Within r2SCAN molecular dynamics, one impact of a neutral 35 eV Ar atom on (100) face of MgO with no adsorbed species (incident along the normal, on a line that passes 1.09 Å from O at the top and 1.11 Å from Mg at the top, slab at 0 K) (remark: not checked against measurements; one trajectory, not a mean) is found to have an Ar reflection angle (from the surface normal) of 11 ° and a lab-frame scattering angle of reflected Ar w.r.t. its incident direction of 169 °. One impact of a neutral 25 eV Ar atom on rearranged form of amorphous SiO2 with F (incident along the normal, on a line that passes 0.81 Å from F at the top and 1.47 Å from Si 1.3 Å below the top, slab at 0 K) was studied in r2SCAN molecular dynamics (remark: not checked against measurements; one trajectory, not a mean; a learned potential made the glass), where its Ar reflection angle (from the surface normal) equals 24 ° and its lab-frame scattering angle of reflected Ar w.r.t. its incident direction equals 156 °. One impact of a neutral 15 eV Ar atom on fluorinated monoclinic HfO2(-111) with 18.3 × 10¹⁴ F atoms/cm² (incident along the normal, aimed at a point 0.1 Å from the highest atom, which is F, on a line that passes 0.08 Å from F 1.8 Å above the top and 0.69 Å from Hf at the top, slab at 0 K) was studied in r2SCAN molecular dynamics (remark: not checked against measurements; one trajectory, not a mean), where its Ar reflection angle (from the surface normal) equals 27 ° and its lab-frame scattering angle of reflected Ar w.r.t. its incident direction equals 153 °. One impact of a neutral 5 eV Ar atom on graphite(0001) (incident at 60° from the normal, on a line that passes 1.79 Å from C at the top and 1.37 Å from C at the top, slab at 0 K) was studied in r2SCAN molecular dynamics (remark: not checked against measurements; one trajectory, not a mean), where its Ar reflection angle (from the surface normal) equals 67 ° and its lab-frame scattering angle of reflected Ar w.r.t. its incident direction equals 53 °.